Computed values

compound	method	specific GB resistivity γ [fΩ m²]
Cu Σ5(210) grain boundary with S at interstitial site 1	LDA (CP2K, on a learned potential's structure)	0.7495